DFT results

| Crystal | Symmetry | Theory | Formation energy [eV/atom] |
|---|---|---|---|
| Pt7Sc4Si2 | Pbam | DFT (r2SCAN) | -1.3 |
| BaCuRbSe4Sn | I-4 | hybrid DFT (HSE06) | -1.1 |
| Be2Ga5P5Se2 | R3m | hybrid DFT (HSE06) | -0.6 |
| Ag2HgSSnTe3 | Cm | r2SCAN+rVV10 | -0.2 |